{"compound": "SrRu2S5", "space_group": "Pca21", "method": "r²SCAN", "density ρ [g/cm³]": 5.12, "energy relative to competing phases [meV atom⁻¹]": 159, "cohesive energy Ec [eV atom⁻¹]": 4.63}